First-principles data

Within PBEsol, In2GaAlN4 in P3m1, trigonal ([0001] axis strained uniaxially by -1.2%) is found to have an orientationally averaged effective hole mass (harmonic average) of 0.300 m_e, a strain energy E_s of 1.604 meV per atom and a uniaxial stress σ (positive in tension) of -3.113 GPa.